compound; space group; functional; intrinsic spin Hall conductivity calculated with HSE06 [ħ/e S/cm]; HSE06 intrinsic SHC for a spin current polarized along its flow direction [ħ/e S/cm]
Nb₂Pd; I4/mmm; HSE06, intrinsic part, bands filled at 300 K; -257; 206